DFT results

Within HSE06, the (100) face of In4GaP5 (indium gallium phosphide) (space group I-4) (13.7 Å film) is found to have an EA of 3.19 eV.

Within HSE06+D3(BJ), a neutral Te vacancy in AsAuTe (space group Pca21) (24-atom cell, from the pure elements) (remark: doubtful: it includes the strain energy of another functional's geometry) is found to have a defect formation enthalpy ΔHf of 3.01 eV.

Within HSE06, the (11-20) face of barium tin oxide (BaSnO3) (space group R-3) (5.7 Å film) is found to have an ionization potential (IP) of 6.28 eV. In experiments on BaSnO3 (Pm-3m), the ionisation energy is 7.01 eV.

Within PBEsol, neutral interstitial He in ClCu6InO8 (space group Fm-3m) (32-atom cell, from the pure elements) is found to have a defect formation enthalpy ΔHf of 0.90 eV.

Within evGW0@r²SCAN, CoIS (space group C2/m) is found to have a calculated band gap of 1.33 eV.

Ba3Ti2MnO9 (barium titanium manganese oxide) (space group P-3m1) was studied in DD-RSH-CAM, where its calculated width of the largest electronic gap close to EF equals 3.091 eV, its calculated E_LUMO − E_HOMO equals 3.091 eV and its largest atomic spin magnetic moment equals 3.057 μ_B.

Within PBEsol, Sc3HfCu2 intermetallic (space group P4mm) (remark: without LO-TO splitting) is found to have a highest phonon wavenumber at q = 0 (without LO–TO splitting) of 204 1/cm.

Within HISS, the (110) face of ScZrRuIn intermetallic (space group P4mm) (6.8 Å film) is found to have a calculated band gap of 0.00 eV.

In substituting for Zn in Ta2MoZn intermetallic (space group P4/mmm) (1 in 8) was studied in r2SCAN, where its unit-cell parameter a equals 3.285 Å, its lattice parameter c equals 6.131 Å, its average distance from the impurity site to the 14 nearest atoms equals 3.008 Å and its relative change in volume per atom equals 1.388 %.

Sc substituting for Zr in Hf2ZrC3 (hafnium zirconium carbide) (space group P-1) (1 in 4) was studied in vdW-DF2, where its DOS near EF (about ±0.4 eV) equals 0.185 states/eV per atom.

SnGeSi14 (space group P1) was studied in HSE06, where its calculated E_LUMO − E_HOMO equals 0.172 eV and its calculated width of the largest electronic gap close to EF equals 0.203 eV.

Within MACE-MPA-0 (machine-learned potential), the (100) face of calcium orthostannate (Ca2SnO4) (space group Pbam) (8.6 Å film) is found to have a surface energy γ of 1.56 J m⁻².

Within r2SCAN, the (110) face of AgCu2Al intermetallic (space group P4mm) (6.5 Å film) is found to have an avg. NN distance rNN of 2.528 Å, a geometric slab thickness excluding atomic radii of 4.498 Å and a min. internuclear distance of 2.447 Å.

As substituting for Si (site 3 of 9) in SnSi3 (tin silicide) (space group P3m1) (1 in 27) was studied in r2SCAN, where its DOS near EF (about ±0.4 eV) equals 0.176 states/eV per atom.

Within HISS, the (100) surface of CdZn2O3 (space group I-4m2) (6.6 Å film) is found to have an EA of 4.04 eV.

Ta2W3 intermetallic (space group R-3m) was studied in WC, where its DOS near EF (about ±0.4 eV) equals 0.478 states/eV per atom.